Computed values

According to r2SCAN+rVV10, Ge2SiP4 in I-42m, tetragonal has a magnetic moment per atom of 0.00 Bohr magnetons per atom.